Computed values

β-titanium tribromide was studied in r²SCAN+U+rVV10, where its mean combined spin moment of each Ti atom and the polarization it induces equals 1 Bohr magnetons.

Ba2AcMoO6 (P21/c, No. 14) was studied in r²SCAN+U, where its mean combined spin moment of each Mo atom and the polarization it induces equals 1 Bohr magnetons.

Within r²SCAN, TlNi(SO4)2 (C2/m, No. 12) is found to have a mean combined spin moment of each Ni atom and the polarization it induces of 1 Bohr magnetons.

Within r²SCAN, V2RhIr (Amm2) (remark: With all its spins parallel, the crystal lies 1.6 meV per spin above this order in r2SCAN, which is far less than in the model. So its spins don't follow the model, and none of these values can be relied on) is found to have a mean combined spin moment of each V atom and the polarization it induces of 0.30 Bohr magnetons.

Cu3MnSe2S2 (Cmm2, No. 35) was studied in r²SCAN, where its mean combined spin moment of each Mn atom and the polarization it induces equals 2 Bohr magnetons.

pyrite-type ruthenium(IV) oxide was studied in r²SCAN (remark: With all its spins parallel, the crystal lies 5.9 meV per spin above this order in r2SCAN, which is far less than in the model. So its spins don't follow the model, and none of these values can be relied on), where its mean combined spin moment of each Ru atom and the polarization it induces equals 0.77 Bohr magnetons.

Within r²SCAN, TiFe4P2 (P42/mnm, No. 136) is found to have a mean combined spin moment of each Fe atom and the polarization it induces of 2.28 Bohr magnetons.

LaFeCoGe2 (I-4m2, No. 119) was studied in r²SCAN, where its mean combined spin moment of each Fe atom and the polarization it induces equals 2.58 Bohr magnetons and its mean combined spin moment of each Co atom and the polarization it induces equals 1.34 Bohr magnetons.

La4Co3FeO12 (P-1) was studied in r²SCAN+U, where its mean combined spin moment of each Fe atom and the polarization it induces equals 5 Bohr magnetons.

Na5Co2S4Br (I4mm) was studied in r²SCAN, where its mean combined spin moment of each Co atom and the polarization it induces equals 2.77 Bohr magnetons.

Within r²SCAN, Rb3Gd(BO3)2 (P-3m1, No. 164) is found to have a mean combined spin moment of each Gd atom and the polarization it induces of 7 Bohr magnetons.

MnGeOSe (P4/nmm, No. 129) was studied in r²SCAN+rVV10, where its mean combined spin moment of each Mn atom and the polarization it induces equals 5 Bohr magnetons.

Within r²SCAN, CaCoGa2 (Cmcm, No. 63) is found to have a mean combined spin moment of each Co atom and the polarization it induces of 0.59 Bohr magnetons.

Within r²SCAN, TiVCrMn (P4mm) is found to have a mean combined spin moment of each V atom and the polarization it induces of 1.81 Bohr magnetons, a mean combined spin moment of each Cr atom and the polarization it induces of 1.81 Bohr magnetons and a mean combined spin moment of each Mn atom and the polarization it induces of 1.96 Bohr magnetons.

Within r²SCAN, Cs2MnI6 (Fm-3m, No. 225) is found to have a mean combined spin moment of each Mn atom and the polarization it induces of 3.12 Bohr magnetons.

Within r²SCAN+U, NiTe6O13 (R-3) is found to have a mean combined spin moment of each Ni atom and the polarization it induces of 2 Bohr magnetons.